RPBE//rev-vdW-DF2 gives surface-bound CCCCC on silicon-terminated Mo3Si(110) (remark: the same calculation in rev-vdW-DF2 missed its lab check) a formation energy (against CH4(g) and H2(g)) of 10.11 eV.
HSE06 on r2SCAN geometries predicts that an O atom (bonded to 2 Ga and 2 Zn; 3.77 Å from the defect) at interstitial H (charge +1; as a hydroxyl; nearest metals Ga at 2.5 Å, Ga at 2.5 Å, In at 2.6 Å, Ga at 2.9 Å and Ga at 3.3 Å) in non-crystalline In–Ga–Zn oxide with [In]:[Ga]:[Zn] = 1:2:1 (remark: such values missed their lab check; a learned potential made the glass) has a quadrupole coupling C_Q of ¹⁷O of -2.81 MHz.
PBEsol on HSE06 geometries predicts that an O vacancy with added 2 F (charge 0; 1.3 Å into the amorphous InGaZnO4 from the interface; nearest its centre are F at 1.1 Å, F at 1.3 Å and In at 2.3 Å) in a stack of a-SiO2/a-InGaZnO4 stack (remark: atoms' shifts narrowly missed their lab check; one small model of the interface) has an initial-state Zn 2p binding-energy shift caused by the defect (one atom 3.0 Å from the defect's centre) of -0.49 eV, an initial-state O 1s binding-energy shift caused by the defect (one atom 3.1 Å from the defect's centre) of 0.11 eV, an initial-state O 1s binding-energy shift caused by the defect (one atom 3.3 Å from the defect's centre) of 0.14 eV, an initial-state O 1s binding-energy shift caused by the defect (mean over 2 atoms 3.4 Å from the defect's centre, the lower in value of 2 sorts there) of -0.10 eV, an initial-state O 1s binding-energy shift caused by the defect (one atom 3.4 Å from the defect's centre, the higher in value of 2 sorts there) of -0.02 eV and an initial-state O 1s binding-energy shift caused by the defect (one atom 3.6 Å from the defect's centre) of 0.04 eV.
B2GP-PLYP-D3(BJ)//ωB97X-D3(BJ) gives gaseous Se(iPr)Cl (name: chloro(isopropyl)selenium) (remark: not checked against measurements) a vertical ionization energy of 8.57 eV, an adiabatic ionization energy of 8.47 eV, a vertical electron affinity of 0.06 eV and an adiabatic electron affinity of 1.45 eV.
r²SCAN gives a rhodium substitutional in diamond-cubic Ge [Fd-3m] (overall spin moment 1 μB when the defect charge is 0, 0 μB when it is -1) (remark: a lower electronic state was found; such energies were too low in their lab check) a vertical photoionization energy (electron release from charge -1) of 0.23 eV and a vertical emission energy if radiative (hole capture at charge -1) of 0.22 eV.
r2SCAN+rVV10 predicts that the band of the antisymmetric Mo-O stretch of O bonded to Mo and Ru (one mode per cell) at the reacting site after the step MoO2Cl2 → MoO2Cl* + Cl* on Ru(0001) (clean) (lateral cell size 1.0 nm²) (remark: not checked against measurements; the product may have lower forms) has an infrared intensity (per cell, field normal to the surface) of 0.0 km/mol.
rev-vdW-DF2 predicts that ZnMe2 adsorbed on bare Co(0001) (coverage 1.19 per nm², reacted: split into ZnCH3 (on Co) and CH3 (on Co), 1 Zn-C bond opened) (remark: the same calculation in r2SCAN+rVV10 missed its lab check; other products may be lower) has a reactive adsorption energy from the gas (negative if exothermic) of -1.79 eV.
LAK on r2SCAN geometries gives a Zn atom (neighbours O at 1.88, 1.92 and 2.03 Å; nearest metal Ga at 2.85 Å; 2.11 Å from the defect) at an O vacancy (charge +1; the missing O was bonded to 2 In and 2 Zn; nearest metals In at 2.0 Å, Zn at 2.1 Å, Zn at 2.3 Å, In at 2.8 Å and Zn at 3.2 Å) in amorphous In-Ga-Zn oxide (In:Ga:Zn = 1:3:2) (remark: not checked against measurements; a learned potential made the glass; the isotropic part lacks core polarization; this form is never the stable one in HSE06) an isotropic ⁶⁷Zn hyperfine coupling of 39.4 MHz, a principal ⁶⁷Zn hyperfine value (smallest in size) of 33.6 MHz, a principal ⁶⁷Zn hyperfine value (middle in size) of 36.8 MHz and a principal ⁶⁷Zn hyperfine value (largest in size) of 47.6 MHz.
DD-PBE0 on HSE06 geometries gives a complex of a gold substitutional and a fluorine interstitial defect in c-Si (charge 0, spin 1, about Cs symmetry, nucleus: Si with 4 Si at 2.36 Å, 3.72 Å from the atom with the most spin, mean of 2 alike) (remark: the ground state is unsure; the isotropic part lacks core polarization) an isotropic ²⁹Si hyperfine coupling a of -7.37 MHz and an axial ²⁹Si hyperfine coupling b (A∥ = a + 2b) of -1.32 MHz.
PBE0-D3(BJ)//ωB97X-D3(BJ) gives the gas-phase dissociative ionization e⁻ + SiF4(thf) → SiF4⁺ + THF + 2 e⁻ (thf: tetrahydrofuran) (remark: not checked against measurements) a thermochemical threshold energy at 0 K of 15.16 eV.
LDA on r2SCAN+rVV10 geometries predicts that a free-standing fluorite (Fm-3m) CeO2(111) slab with 5 cation layers (after adsorption of 3 H2O per 51 Å² on each of the two surfaces) (remark: the same calculation in r2SCAN+rVV10 missed its lab check) has a surface energy (mean of both faces, relative to the crystal and free H2O at 0 K) of 0.08 J/m² and an energy change from the bare film (per H2O taken up, negative if favorable) of -1.000 eV.
ωB97X-D3(BJ) predicts that gaseous LuOCl (name: chlorooxolutetium) has a Hirshfeld charge on the Lu atom of 0.97 e, a Hirshfeld charge on the O atom of -0.63 e and a Hirshfeld charge on the Cl atom of -0.34 e.